Simulation summary

Within r2SCAN+rVV10, the etch reaction 1/2 Cu2O(s) + CH3COOH(g) → Cu(CH3COO)(g) + 0.5 H2O(g) of bulk Cu<sub>2</sub>O crystal (Pn-3m) is found to have an overall reaction energy per atom removed of 2.69 eV.
gaseous MoCl3(NEtMe) (name: trichloro(ethylmethylamido)molybdenum) was studied in ωB97X-D3(BJ), where its largest Cl-Mo-N angle equals 114 degrees.
F on O's site next to interstitial H in monoclinic ZrO2 (P21/c) (charge +1, spin 1/2, on the O site with 3 Zr at a mean 2.09 Å, about C1 symmetry, nucleus: Zr with 7 O at 2.05 to 2.25 Å, 3.34 Å from the atom with the most spin) was studied in r2SCAN on HSE06 geometries (remark: this charge is never the stable one), where its net spin on the atom (in its Voronoi cell) equals 0.032 electrons.
Within ωB97M-V//ωB97X-D3(BJ), the gas-phase dissociative ionization e⁻ + Mo(EtCp)2H → Mo(EtCp)2 + H⁺ + 2 e⁻ (remark: not checked against measurements) is found to have a thermochemical threshold energy at 0 K of 16.09 eV.
the isolated neutral Ne–Ag diatomic system (head-on impact, CM-frame energies, lowest electronic state obtained) was studied in scalar-relativistic LDA (remark: not checked against measurements), where its distance of closest approach (at 1 eV) equals 1.945 Å, its distance of closest approach (at 3 eV) equals 1.703 Å, its distance of closest approach (at 10 eV) equals 1.441 Å, its distance of closest approach (at 30 eV) equals 1.206 Å, its distance of closest approach (at 100 eV) equals 0.939 Å and its distance of closest approach (at 300 eV) equals 0.703 Å.
Within r²SCAN, a Zn atom (bonded to 4 O; 3.97 Å from the defect) at an O vacancy holding two H (charge 0; as two H on metals; the missing O was bonded to 1 In, 2 Ga and 1 Zn; nearest metals Ga at 1.8 Å, Ga at 2.1 Å, In at 2.1 Å, Zn at 2.6 Å and Zn at 3.6 Å) in amorphous In-Ga-Zn-O (In:Ga:Zn = 1:2:1) (remark: such values missed their lab check; a learned potential made the glass) is found to have a quadrupole coupling C_Q of ⁶⁷Zn of 17.7 MHz and a field-gradient asymmetry η of 0.40.
gaseous GaMeCl2 (name: dichloro(methyl)gallium) was studied in CCSD(T)//ωB97X-D3(BJ), where its vertical ionization energy equals 11.20 eV.
SiMe3(NHSiMe3) adsorbed on Ru(0001), with a quarter layer of O in hcp hollows (2×2) (coverage 0.99 per nm², intact) was studied in rev-vdW-DF2, where its shortest bond from adsorbate H to surface Ru equals 2.04 Å.
Within unimolecular rate theory on PBE0-D3(BJ), gaseous BH2OH (10 Pa mixed with 100 Pa of N<sub>2</sub>) (remark: the same calculation in ωB97M-V missed its lab check on main-group rates) is found to have a log10 of the total one-step unimolecular decomposition rate in s⁻¹ (100 °C) of -19.9, a log10 of the total one-step unimolecular decomposition rate in s⁻¹ (200 °C) of -13.3, a log10 of the total one-step unimolecular decomposition rate in s⁻¹ (300 °C) of -9.0, a log10 of the total one-step unimolecular decomposition rate in s⁻¹ (400 °C) of -6.0 and a temperature at which the total one-step unimolecular decomposition rate reaches 0.01 s⁻¹ of 605 °C.
Within rev-vdW-DF2, the Langmuir–Hinshelwood step cyclo[C(C)CHCHCHCH](a) + O(a) → cyclo[C(C)CCHCHCH](a) + OH(a) over Rh(111) is found to have a C-H distance in the transition state (breaking bond) of 1.52 Å, a H-O distance in the transition state (forming bond) of 1.17 Å, a magnitude of the transition state's imaginary frequency (rigid slab) of 1235 cm-1, a net Bader charge on the adsorbate in the transition state of -1.09 e and a zero-point correction to the forward barrier of -0.16 eV.
Within transition-state theory on rev-vdW-DF2//r2SCAN+rVV10, the reaction AsH3(g) → AsH2* + H* (dissociative adsorption) at two bonded surface atoms (bare Si and bare Si) on H-terminated Si(110) except at the reaction site (1.25 nm² simulation cell) (remark: r2SCAN+rVV10 missed its lab check on barriers) is found to have a log10 of the rate constant of crossing the barrier in s⁻¹ (from the adsorbed state, 800 °C) of 11.3 and a log10 of the rate constant of crossing the barrier in s⁻¹ (from the adsorbed state, 1000 °C) of 11.6.
Within r2SCAN ΔSCF on HSE06+D3(BJ) geometries, a Hf atom (bonded to 6 O at 1.99 to 2.27 Å; 2.6 Å from the defect's centre; 5.1 Å into the amorphous HfO2 from the interface) at interstitial H (charge +1; 5.9 Å into the amorphous HfO2 from the interface) in a stack of monolayer MoS<sub>2</sub> capped with amorphous HfO<sub>2</sub> (remark: atoms' shifts narrowly missed their lab check; one small model of the interface; the frozen core made Hf's shifts 21% too large in test molecules) is found to have a core-level Hf 4f binding-energy shift (relative to the mean line inside the amorphous HfO2 without the defect) of 0.21 eV.
Within HSE06, a germanium-on-boron substitution in cubic AsB (remark: a further charge may be stable; this method missed its lab check) is found to have a highest stable charge of 1 e and a lowest stable charge of 0.00 e.
Within ωB97X-D3(BJ), gaseous SiH2(NMe3)⁻ (doublet, in loosely held pieces, anion of: dihydrido(trimethylamine)silicon) (remark: the ion is at best metastable) is found to have a zero-point energy of 3.628 eV.
the aqueous cleavage of the Si-Si bond of SiH(OSiH3)2-SiH3 (a cluster model of silicon's native oxide) by F⁻ (microsolvated by 3 extra waters, 1 mol/L etchant, associative route) was studied in PBE0-D3(BJ)/SMD//B3LYP-D4 (remark: this method missed its lab check), where its Gibbs energy of the reactant complex relative to the separated reactants (25 °C) equals 39.6 kJ/mol, its Gibbs energy of the first transition state relative to the separated reactants (Si-F forms, 25 °C) equals 46.9 kJ/mol, its Gibbs energy of the first intermediate relative to the separated reactants (adduct, 25 °C) equals 31.3 kJ/mol, its Gibbs energy of the second intermediate relative to the separated reactants (with the bond broken and a new group on the center, 25 °C) equals 47.8 kJ/mol, its Gibbs energy of the third transition state relative to the separated reactants (Si-O forms, 25 °C) equals 61.6 kJ/mol and its Gibbs energy of the third intermediate relative to the separated reactants (with the bond broken and a new group on the center, 25 °C) equals 58.9 kJ/mol.
Ga<sub>8</sub>Ir<sub>3</sub>Lu<sub>3</sub> (Immm, no. 71) (r2SCAN-optimized geometry with lattice parameters a < b < c) was studied in LAK + Boltzmann transport with a constant mean free path (remark: the same calculation in r2SCAN missed its lab check; the mean Hall coefficient's sign depends on the scattering that is assumed; so anisotropic that a polycrystal's value can lie far from the mean), where its ordinary weak-field Hall coefficient at 295 K (negative if electron-like) (field along a) equals -2.86 ×10⁻¹⁰ m³/C, its ordinary weak-field Hall coefficient at 295 K (negative if electron-like) (field along b) equals 3.89 ×10⁻¹⁰ m³/C, its ordinary weak-field Hall coefficient at 295 K (negative if electron-like) (field along c) equals 1.63 ×10⁻¹⁰ m³/C and its ordinary weak-field Hall coefficient at 295 K (negative if electron-like) (averaged over directions) equals 0.885 ×10⁻¹⁰ m³/C.
Within RPA@PBEsol//r2SCAN+rVV10, TiCl<sub>4</sub> on hydroxylated bixbyite Y<sub>2</sub>O<sub>3</sub>(111) with 3.1 bridging OH per nm² (adsorbed as the whole molecule, 0.52 per square nanometre) (remark: not checked against measurements; at best metastable, as a reacted form is lower in r2SCAN+rVV10) is found to have an adsorption energy (negative if bound) of -3.05 eV.
a shorted capacitor of wurtzite AlN (0001) between Mo(110) electrodes (6 cation planes thick, bcc Mo strained to fit the film, abrupt single-domain model) was studied in TASK on r2SCAN+rVV10 geometries (remark: the same calculation in r2SCAN+rVV10 missed its lab check; the film is so thin that its interfaces distort its middle; includes any change in the interface's bonding), where its change in the electron barrier on polarization switching (pointing away from the electrode minus toward it) equals -0.68 eV.
Within GGA-PBEsol, the band of the antisymmetric C-H stretch of CH2 bonded to two C (mixed with the antisymmetric C-H stretch of CH2 bonded to C and Si; one mode per cell) at the reacting site after the step O-H* + Si(nPr)(OMe)3 → O-Si(nPr)(OMe)2* + MeOH on amorphous SiO2 with 4.1 OH per nm² (1.5 nm² cell) (remark: not checked against measurements; one small patch, and a learned potential made the glass; the product may have lower forms; rough, from few k-points) is found to have an infrared intensity (per cell, summed over both in-plane directions) of 3.4 km/mol.
V on free-standing graphene with a quadruple vacancy formed by removing one C and its three nearest neighbours (adsorption geometry, 68-atom sheet under periodic boundary conditions) was studied in r2SCAN+rVV10, where its work function (on the atom's side) equals 4.52 eV.
Within transition-state theory on optB88-vdW//r2SCAN+rVV10, the reaction HfCp(NMe2)3 → Hf(NMe2)3* + C5H5* (HfCp(NMe2)3 = (cyclopentadienyl)tris(dimethylamido)hafnium) on bare W(110) (1.13 nm² cell, gas at 10 Pa) (remark: r2SCAN+rVV10 missed its lab check on sticking probabilities; a higher saddle may lie on the way; crowded by its periodic images; the adsorbed molecule has a nearly broken bond; the product can fall back, so it assumes a further step that takes 1 s; the saddle may be that of another motion; with estimated vibrations) is found to have a log10 of the net rate per site in s⁻¹, ignoring competing reactions (150 °C) of -5.1, a log10 of the net rate per site in s⁻¹, ignoring competing reactions (250 °C) of -4.5, a log10 of the net rate per site in s⁻¹, ignoring competing reactions (350 °C) of -4.1 and a log10 of the net rate per site in s⁻¹, ignoring competing reactions (450 °C) of -3.9.
Within r²SCAN, an O atom (bonded to 3 In; 3.63 Å from the defect) at an O vacancy (charge +2; the missing O was bonded to 3 In; nearest metals In at 2.3 Å, In at 2.5 Å, In at 3.0 Å, In at 3.2 Å and In at 3.5 Å) in amorphous In-Ga-Zn oxide (In:Ga:Zn = 10:1:1) (remark: such values missed their lab check; a learned potential made the glass) is found to have a quadrupole coupling C_Q of ¹⁷O of 4.84 MHz and a field-gradient asymmetry η of 0.16.
the gas-phase dissociative electron attachment e⁻ + ZrCp2Me → ZrCp2⁻ + CH3 was studied in B2GP-PLYP-D3(BJ)//ωB97X-D3(BJ) (remark: not checked against measurements), where its thermochemical threshold energy at 0 K equals 2.56 eV.
Cu<sub>2</sub>LuSi<sub>2</sub> (I4/mmm, no. 139) (DFT-r2SCAN optimised crystal structure) was studied in HSE06, where its mean Fermi velocity equals 10.2 ×10⁵ m/s.
*MoO<sub>2</sub>Cl<sub>2</sub> → *MoO<sub>2</sub>Cl + *Cl on Mo(110) predosed with hydrogen to 5.3 atoms nm⁻² (periodic surface cell of 1.12 square nanometres) was studied in harmonic transition-state theory on optB88-vdW//rev-vdW-DF2 (remark: the same calculation in rev-vdW-DF2 missed its lab check on clean surfaces' barriers; it may split as it lands; may be too fast, as any rise to the separated fragments isn't counted), where its log10 of the forward rate constant in s⁻¹ (200 °C) equals 8.1, its log10 of the forward rate constant in s⁻¹ (300 °C) equals 8.9 and its log10 of the forward rate constant in s⁻¹ (400 °C) equals 9.5.
Within DD-RSH-CAM, interstitial Cu in Ta3N5 (Cmcm) (remark: a lower state may be missing; a further charge may be stable; this method missed its lab check) is found to have a highest stable charge of 2 e and a lowest stable charge of 0.00 e.
Si<sub>2</sub>V (P6<sub>2</sub>22, no. 180) (0.2 at.% Si-rich) was studied in r2SCAN + dilute-defect thermodynamics (remark: this method missed its lab check on diffusion in compounds; a lower path may exist), where its effective activation energy at 300 °C of diffusion by the V interstitial, formation plus migration (in the basal plane) equals 9.17 eV.
Within RPBE//r2SCAN+rVV10, the reaction AsH3(g) → AsH2* + H* (dissociative adsorption; AsH2 goes to the Ga atom and H to the As atom) at two top atoms that surface each other across a trough (bare Ga and bare As) on adsorbate-free GaAs(110) (1.35 nm² simulation cell) (remark: r2SCAN+rVV10 missed its lab check on barriers) is found to have an activation barrier (from the adsorbed state) of 0.47 eV, a transition-state energy (relative to the separated reactants) of 0.44 eV and a reverse barrier of 0.27 eV.
Within r2SCAN+rVV10//rev-vdW-DF2, solid Ru(C16H36Si4)(CO)3 (C16H36Si4 has SMILES C[Si](C)(C)C1=C([Si](C)(C)C)C([Si](C)(C)C)=C1[Si](C)(C)C) (molecular crystal, space group P21/c, 4 formula units per primitive cell) (remark: the same calculation in rev-vdW-DF2 missed its lab check on differences between like compounds) is found to have a static sublimation energy (no vibrations) of 134.7 kJ/mol and a sublimation enthalpy at 298 K (estimated as the static energy minus 2RT) of 129.7 kJ/mol.
the Σ41 (540)[001] symmetric tilt grain boundary in fcc Au was studied in r²SCAN (remark: not checked against measurements), where its work of cleaving the perfect crystal on the boundary's planes equals 2.22 J/m².
LuMo<sub>6</sub>Se<sub>8</sub> (R-3, no. 148) (DFT-r2SCAN optimised crystal structure) was studied in LAK, where its mean Fermi velocity equals 1.55 ×10⁵ m/s.
Within r2SCAN+rVV10, an inhibitor layer of (3-aminopropyl)triethoxysilane (bound by APTES + OH* → SiC9H22NO3* + H2O) on non-crystalline Al<sub>2</sub>O<sub>3</sub> with 7.2 surface OH groups per square nanometer (1.11 nm² periodic slab model) (remark: this method missed its lab check on layers' densities and losses; another form of the layer is likelier; one patch of a glass that a learned potential made; some protons have moved; the full layer is unfavourable at 200 °C and 100 Pa; the slab has a lower form) is found to have a reaction energy per added molecule (from 1.8 to 2.7 per nm²) of -0.16 eV and a reaction energy per added molecule (from 2.7 to 3.6 per nm²) of 1.32 eV.